r2SCAN+rVV10 predicts that PrH2 (111) (Fm-3m) on FePt (001) (P4/mmm) has a separation work of 2.12 J/m2, a minimum distance across the interface d_min of 1.77 Å and a work function of PrH2 minus that of FePt of -1.66 eV.
r2SCAN+rVV10 gives Ni5Ge3 (001) (C2) on BP (111)B (F-43m) a minimum distance across the interface d_min of 1.94 Å and an interface dipole potential step ΔV of -0.557 eV.
r2SCAN+rVV10 predicts that Na (110) (Im-3m) on HfSi (210) (Pnma) has a separation work of 0.984 J/m2, a minimum distance across the interface d_min of 2.83 Å and a work function of Na minus that of HfSi of -1.26 eV.
r2SCAN+rVV10 gives AgAlSe2 (103) (I-42d) on K3As (10-10) (P63/mmc) a separation work of 0.964 J/m2, a minimum distance across the interface d_min of 2.53 Å and an interface dipole potential step ΔV of 3.14 eV.
r2SCAN+rVV10 predicts that Pnma PdSi(011) on P6/mmm La10Si8O3(10-10) has a separation work of 2.35 J/m2, a minimum distance across the interface d_min of 2.29 Å and a work function of PdSi minus that of La10Si8O3 of 1.92 eV.
r2SCAN+rVV10 with HSE06 band edges predicts that PtCoO2 (01-12) (R-3m)/InGaO3 (11-20) (P63/mmc) (remark: this method failed a lab check: a barrier's change between two metals on one substrate) has a Schottky barrier to the conduction band of 0.718 eV and a Schottky barrier to the valence band of 2.58 eV.
r2SCAN+rVV10 gives Ag (111) on a MoC (10−10) substrate an ideal work of separation (W_sep) of 2.34 J/m2, a work of adhesion Wad (at most 2γ_metal) of 2.34 J/m2, an equilibrium contact angle of 27.2 ° and an interface spacing of 2.03 Å.
r2SCAN+rVV10 with HSE06 band edges predicts that a RbLuS2 (0001) (R-3m)/GaP (111)A (F-43m) stack, coincidence cell 2 has a valence band offset ΔEv (positive if lower in GaP) of 1.34 eV and a conduction band offset ΔEc (positive if lower in GaP) of 2.36 eV.
r2SCAN+rVV10 with HSE06 band edges gives an As2Se3 (010) (P21/c)/MoSe2 (0001) (P63/mmc) stack a valence band offset ΔEv (positive if lower in MoSe2) of -0.256 eV and a conduction band offset ΔEc (positive if lower in MoSe2) of 0.308 eV.
r2SCAN+rVV10 with HSE06 band edges gives Co2FeGa (100) (Fm-3m)/BeO (10-10) (P63mc) (remark: this method failed a lab check: a barrier's change between two metals on one substrate) a Schottky barrier to the conduction band of 4.84 eV and a Schottky barrier to the valence band of 4.76 eV.
HSE06 + spin-orbit coupling predicts that In0.6875Ga0.3125As/AlAs0.25Sb0.75 on InAs(001) has a conduction band offset ΔEc (positive if lower in In0.6875Ga0.3125As) of 1.20 eV, a valence band offset ΔEv (positive if lower in AlAs0.25Sb0.75) of 0.00628 eV, a computed Eg(In0.6875Ga0.3125As) of 0.205 eV and a computed Eg(AlAs0.25Sb0.75) of 1.41 eV.
r2SCAN+rVV10 with HSE06 band edges predicts that the 2D heterostructure In2Se3-tet/Bi2Se3 (remark: unreliable, as it has next to no gap; this method failed a lab check: barrier for holes) has a valence band offset ΔEv (positive if lower in In2Se3-tet) of -0.827 eV.